Computed values

Within r²SCAN, the recoil ejection of F from the surface of Si(111), with one Cl on each top Si atom, then modified (Cl replaced by F: 0.9 per nm²) (kick along the outward normal to the F atom, which has 1 F-Si bond to the surface and lies 0.46 Å below the highest atom, 1.15 nm² cell at 0 K) (remark: Bader's method divides the host's own bonds unreliably) is found to have an average Bader charge on the bonded Si neighbours prior to recoil of 0.77 e.